Computed values

- Ag3PSe4 (Pmn21): r²SCAN+rVV10 magnetic moment 0.0 μ_B/atom
- Ni₄GeB (C2/c): DFT-r2SCAN magnetic moment 0.0 μ_B/atom
- hafnon (HfSiO₄): r²SCAN0 magnetic moment 0.0 μ_B/atom
- HfTiRu2 (P4/mmm): DFT-r2SCAN magnetic moment 0.0 μ_B/atom
- Pb₄SnSe₅ (R3̄m): r²SCAN+rVV10 magnetic moment 0.0 μ_B/atom
- Cu₆Al₅ (Cm): DFT-r2SCAN magnetic moment 0.0 μ_B/atom
- ScSeS (Pnma): r²SCAN+rVV10 magnetic moment 0.0 μ_B/atom
- Tm₂Ni₂Cd₃ (Cmmm): DFT-r2SCAN (remark: 4f moments left out) magnetic moment 0.0 μ_B/atom
- Sr₂P₂Se₆ (P2₁/c): DFT-HSE06 magnetic moment 0.0 μ_B/atom
- α-BeO: DFT-r2SCAN magnetic moment 0.0 μ_B/atom
- Cu₂CdGeTe₃Se (Cm): DFT-r2SCAN magnetic moment 0.0 μ_B/atom
- Li₂InO₂F (Pmmn): DFT-r2SCAN magnetic moment 0.0 μ_B/atom
- SiAs₄Se₈ (F4̄3m): r²SCAN+rVV10 magnetic moment 0.0 μ_B/atom
- RbOF (I4mm): DFT-r2SCAN magnetic moment 0.0 μ_B/atom
- YAsS (P4/nmm): r²SCAN+rVV10 magnetic moment 0.0 μ_B/atom
- MnPd5 (Cmmm): DFT-r2SCAN (remark: the magnetic order is undecided) magnetic moment 0.9 μ_B/atom
- Co₂P₅O₁₆ (P2/c): r²SCAN+U (remark: the magnetic order is undecided) magnetic moment 0.0 μ_B/atom
- IrSbSe4 (C2/m): vdW-DF-cx magnetic moment 0.0 μ_B/atom
- CdZrF6 (Fm-3m): DFT-r2SCAN magnetic moment 0.0 μ_B/atom
- Mn3Fe (Pmmm): DFT-r2SCAN magnetic moment 1.4 μ_B/atom
- NiZr₂Te₄ (Cm): r²SCAN+rVV10 magnetic moment 0.0 μ_B/atom
- Y₃Rh₂Si₃ (Cmcm): DFT-r2SCAN magnetic moment 0.0 μ_B/atom
- ScAu₂ (I4/mmm): DFT-r2SCAN magnetic moment 0.0 μ_B/atom
- V₃Zn (Pm3̄n): DFT-r2SCAN magnetic moment 0.0 μ_B/atom